Simulation summary

DFT (r2SCAN) gives O5Sc2Sr2 (Pbam) a shear modulus of 45 GPa and a Young's modulus of 118 GPa.